DFT results

Formula & Space group & System & Method & Remark & Result & lab value \\
\hline
MoSi2 & I4/mmm & randomly placed Ge atoms on Si sites, 12.2 per 100 lattice sites, or 18% of the Si sites & GGA-PBEsol & - & density 6.88 g/cm³; volume change from the perfect crystal with as many sites (uncertain by 0.5 points or more) 2.2 % & - \\
GeH4 adsorbed on β-Si3N4(0001) with 6.0 NH2 and 6.0 NH per nm² & - & coverage 0.67 per nm², intact & ωB97M-V//r²SCAN+rVV10 & not checked against measurements & adsorption energy (negative if bound) -0.26 eV & - \\
gaseous GeI3 & - & name: triiodogermyl radical & binary-encounter-Bethe (BEB) theory on Hartree-Fock orbitals with an ωB97M-V threshold & not checked against measurements & total electron-impact ionization cross section at 10 eV 0.266 Å²; total electron-impact ionization cross section at 12 eV 1.96 Å²; total electron-impact ionization cross section at 15 eV 5.74 Å²; total electron-impact ionization cross section at 20 eV 10.7 Å²; total electron-impact ionization cross section at 30 eV 15.9 Å²; total electron-impact ionization cross section at 50 eV 18.7 Å² & - \\
an adatom of Ni on free-standing monolayer 1T-SnS2 & - & - & r²SCAN+rVV10 & not checked against measurements & binding energy of the free neutral atom to the sheet (positive if bound) 4.38 eV & - \\
ZrAl3(103) & I4/mmm & outer planes as cut: Al/Al/Al/Al at depths of 0.0/0.4/0.8/1.2 Å, number 1 by rising energy of 2 such terminations, which differ deeper down, axes: 4.0 × 4.0 × 17.3 Å & r²SCAN+rVV10//rev-vdW-DF2 & not checked against measurements & work function 4.41 eV & ZrAl3 (phase not stated): work function = 3.31 eV (1400 K, approximate) \\
PtSi & Pnma & jump of one host Si atom into a neighboring Si vacancy, 2.86 Å jump with fractional vector -0.36, -0.5, -0.17 & GGA-PBEsol & not checked against measurements; the crystal distorts easily, so it may depend on the cell & energy barrier 1.08 eV & - \\
tetragonal (P42/nmc) ZrO2 with Ca on 3.12% of the cation sites and compensating vacancies on 1.56% of the O sites & - & clamped to the polar phase's (001) plane at +1% biaxial strain, in its own lowest orientation, one quasi-random Zr31CaO63 cell & HSE06 on r²SCAN+rVV10 geometries & not checked against measurements & calculated band gap (counting any defect levels) 5.42 eV & - \\
dissociative ionization of gaseous InF3(C2H4) into InF2(C2H4) + F⁺ + 2 e⁻ by electron impact & - & - & ωB97M-V//ωB97X-D3(BJ) & not checked against measurements & thermochemical threshold energy at 0 K 22.11 eV & - \\
CH3C(CH)CHC(CH3)CH2O(ads) → CH3C(C)CHC(CH3)CH2O(ads) + H(ads) on the Ru(10-11) surface & - & - & r²SCAN+rVV10//rev-vdW-DF2 & not checked against measurements & reaction energy (each species adsorbed separately) -0.56 eV & - \\
(001)-oriented ferroelectric BaTiO3 film (P4mm) sandwiched between short-circuited VN(001) electrodes & - & 17 cation planes thick, ending in TiO2, rock-salt VN strained to fit the film, abrupt single-domain model & r²SCAN+rVV10 & this method missed its lab check; carriers spilled into the film in r2SCAN+rVV10, so barriers and fields reflect a pinned band edge, not the interface; includes any change in the interface's bonding & change in the electron barrier on polarization switching (pointing away from the electrode minus toward it) 0.10 eV; change in the electron barrier on polarization switching (pointing away from the electrode minus toward it, scaled to a thick film) 0.11 eV; effective screening length 0.014 Å & - \\
an O vacancy in amorphous Ga-Zn oxide (Ga:Zn = 1:5) & - & 150-atom sample no. 7 & HSE06 (relaxed in HSE06) + transition-state theory with r²SCAN prefactors & a learned potential made the glass; not checked against measurements; corrected for the glass's own relaxation & log10 of the defect's diffusivity in cm²/s (charge +2, at 100 °C) -21.2; log10 of the defect's diffusivity in cm²/s (charge +2, at 200 °C) -17.1; log10 of the defect's diffusivity in cm²/s (charge +2, at 300 °C) -14.4; log10 of the defect's diffusivity in cm²/s (charge +2, at 400 °C) -12.5 & - \\
gas-phase dissociation TiF4(NMe3) → TiF4 + NMe3 & - & - & r²SCAN-D4//ωB97X-D3(BJ) & not checked against measurements & bond dissociation energy at 0 K 0.96 eV & - \\
a-In–Ga–Zn–O with cation ratio In:Ga:Zn = 2:1:1 & - & O atom (bonded to 2 In, 1 Ga and 1 Zn; 2.78 Å from the defect) at an O vacancy holding one H (charge -1; as H on metal; the missing O was bonded to 1 In, 1 Ga and 1 Zn; nearest metals In at 2.2 Å, In at 2.6 Å, Ga at 3.3 Å, Zn at 3.6 Å and Ga at 3.8 Å) & HSE06 on r²SCAN geometries & such values missed their lab check; a learned potential made the glass; it may ionize in a larger cell; metals trap two of the electrons, and in HSE06 such forms are almost never as stable as charge +1; includes a lasting rearrangement of the glass & quadrupole coupling C_Q of ¹⁷O 3.45 MHz & - \\
Ge(100)-(2×1) passivated with one Cl per dimer atom (two per dimer) & - & etch step (*Ge)2(*GeCl)GeCl + Cl(g) → (*Ge)2GeCl2 + *GeCl• (Cl• breaking the Ge-Ge dimer bond), 1.28 nm² cell & r²SCAN+rVV10 & not checked against measurements; without the halogen atom's spin-orbit coupling & reaction energy (from the separated reactants to the product) -1.74 eV & - \\
subsurface interstitial O under the Ru/Si-terminated CsCl-type RuSi(110) surface & - & 1.4 O atoms/nm², most stable site up to 2.15 Å deep & r²SCAN+rVV10 on rescaled rev-vdW-DF2 geometries & the same calculation in rev-vdW-DF2 missed its lab check on pure metals & absorption energy (O taken from gaseous H2O minus H2, negative if exothermic) 3.28 eV; energy relative to O on the surface 3.55 eV & - \\
substrate-free HfO2 film 8 cation layers thick, cut parallel to the (011) plane of the monoclinic P21/c crystal & - & with 1 × (O replaced by NH) on each face per 37 Å² cell & one-shot HSE06 on r²SCAN+rVV10 orbitals and geometries & not checked against measurements & surface energy (mean of both faces, relative to the crystal and free NH3 and H2O at 0 K) 2.02 J/m²; energy relative to the bulk monoclinic (P21/c) phase and free NH3 and H2O at 0 K 586.6 meV per cation; energy change from the bare film (per O replaced by NH, taking up NH3 and giving off H2O, negative if favorable) 0.937 eV & - \\
SiGe (space group F-43m) doped with 3.7×10²⁰ cm⁻³ Ga occupying 1.56% of the Si sublattice & - & ordered alloy, periodic array of neutral dopants, at the undoped r2SCAN lattice, no spin-orbit coupling & r²SCAN & not checked against measurements & Fermi level below the valence band edge (undoped host with as many holes in jellium) 0.190 eV & - \\
SiCl3CH3* on Si-terminated t-WSi2(112) & - & - & rev-vdW-DF2 & this method missed its lab check & adsorption energy (negative if bound) -0.44 eV; formation energy (against CH4(g), SiH4(g), HCl(g) and H2(g)) -2.82 eV & - \\
clean Ru(0001) vs. amorphous Ta2O5 with 4.7 OH/nm² & - & initial uptake of bis(ethylcyclopentadienyl)ruthenium after the inhibitor 3-hexyne (100 Pa; a full layer wherever it stays), precursor at 10 Pa & transition-state theory on rev-vdW-DF2//r²SCAN+rVV10 (no better than guessing on published processes) & this method missed its lab check on sticking probabilities; first steps on ideal surfaces, not a film's selectivity; one patch of a glass that a learned potential made; the slab has a lower form; this approach missed its lab check on selectivity; uptake on Ru(0001) is rough & log10 of the uptake rate on Ru(0001) over that on Ta2O5 (150 °C) -8.8; log10 of the uptake rate on Ru(0001) over that on Ta2O5 (250 °C) -7.3; log10 of the uptake rate on Ru(0001) over that on Ta2O5 (350 °C) -6.0 & - \\
V_O near the m-HfO2(001)/a-SiO2 interface & - & 1.5 Å into the monoclinic HfO2 from interface 1, total charge 0, reaction: the O vacancy + H2 → 2 H on its cations & r²SCAN+rVV10 & one path at one site in one model; the H2 is bound to the site; the start was held apart, and is no minimum; a doubtful saddle; no saddle lies above both ends; not checked against measurements & forward barrier 0.00 eV & - \\
amorphous phase of InGaZnO4 (270 K/ps quench) & - & O atom (neighbours Ga at 1.96 Å (which has 4 O), Zn at 2.04 Å (4 O), Zn at 2.05 Å (4 O), In at 2.12 Å (5 O); 2.32 Å from the defect) at an O vacancy (charge +2; the missing O was bonded to 2 In and 1 Zn; nearest metals Zn at 2.0 Å, In at 2.5 Å, In at 2.6 Å, Zn at 2.8 Å and Zn at 3.0 Å) & r²SCAN & such values missed their lab check; a learned potential made the glass; includes a lasting rearrangement of the glass & quadrupole coupling C_Q of ¹⁷O -2.13 MHz; field-gradient asymmetry η 0.46 & - \\
gaseous SnH2Et & - & name: ethyldihydridotin & ωB97M-V//ωB97X-D3(BJ) & not checked against measurements & vertical ionization energy 7.74 eV; adiabatic ionization energy 6.97 eV; vertical electron affinity 1.14 eV; adiabatic electron affinity 1.74 eV; anion vertical detachment energy 2.14 eV & - \\
4H-SiC & - & Cl dopant on a C site (Cl(C)), 4H polytype, charge 0, spin 1/2, on the hexagonal site of C, about Cs symmetry & DD-PBE0 on HSE06 geometries & - & net spin on all the C atoms 0.31 electrons; net spin on all the Cl atoms 0.02 electrons; net spin on all the Si atoms 0.67 electrons & - \\
bare copper(100) & - & inhibitor layer of aniline (bound by aniline → C6H6N* + ½ H2), 1.01 nm² cell, 1.0 molecules per nm² & r²SCAN+rVV10 & - & fraction of the surface covered by the molecules' van der Waals spheres 0.37; diameter of the widest opening 7.1 Å; mean height of the molecules' top atoms above the surface 3.0 Å & - \\
the reaction CH3CH(CH3)NCHCHNC(CH3)CH3* → CH3CH(CH3)NCHCHNC(CH2)CH3* + H* on Ni/Si-terminated NiSi(111) & - & - & optB88-vdW//rev-vdW-DF2 & not checked against measurements; the surface itself rearranges & reaction energy (each species adsorbed separately) -0.93 eV & - \\
AlSb & F-43m & F dopant on a Sb site (F(Sb)) & HSE & - & highest stable charge 2 e; lowest stable charge -2 e & - \\
elementary step AlCl₃F* → AlCl₂F* + Cl* at the Al/Ir-terminated (110) surface of IrAl & - & - & r²SCAN+rVV10//rev-vdW-DF2 & this method puts whole depositions too far uphill & reaction energy (each species adsorbed separately) -0.44 eV & - \\
Cu substituting for Ni at the Σ3 (111)[1-10] symmetric tilt grain boundary in CsCl-type NiAl & - & 1.76 solute atoms per nm² & PBEsol + Landauer transport & the same calculation in r2SCAN missed its lab check on pure metals' clean boundaries; may not be converged & specific resistance added to the clean boundary's 0.013 fΩ m²; specific resistance 0.692 fΩ m²; mean electron reflection probability 42.9 %; Landauer conductance per area 0.6193 ×10¹⁵ S/m² & - \\
iron substituting for tungsten next to one hydrogen adatom in free-standing monolayer 2H-WS2 & - & - & rev-vdW-DF2 & such values missed their lab check & transition level above valence band (-1/-2) 3.13 eV; transition level below conduction band (-1/-2) -1.27 eV; transition level relative to the vacuum level (-1/-2) -2.80 eV & - \\
gas-phase reaction Si(iPr)F3 → SiHF3 + propene & - & - & PBE0-D3(BJ) & not checked against measurements & reaction enthalpy at 298 K 140.0 kJ/mol; reaction entropy at 298 K and 1 bar 163 J/(mol K) & - \\
[Al(C5H8NO4)(OH)(H2O)4]⁺(aq) & - & octahedral, singlet, ligand bound by 1 carboxyl O, protonated at amine N; ligand, in any protonation state: L-glutamate & ωB97M-V/SMD//B3LYP-D4 with no outer waters & - & HOMO energy -10.213 eV; LUMO energy (may be a diffuse state) 0.532 eV; continuum solvation energy -397.2 kJ/mol; dipole moment (about the center of mass) 13.86 D & - \\
aqueous cleavage of the Si-H bond of Si(AsH2)(SiH3)(OH)-H (a cluster model of silicon with arsenic) by OH⁻ & - & 3 further explicit waters, etchant at 1 mol/L, associative path & PBE0-D3(BJ)/SMD//B3LYP-D4 & this method missed its lab check; in ωB97M-V/SMD it lies below a neighboring minimum, so is no barrier from that side & Gibbs energy of the third transition state relative to the separated reactants (H transfer, 25 °C) 16.6 kJ/mol & - \\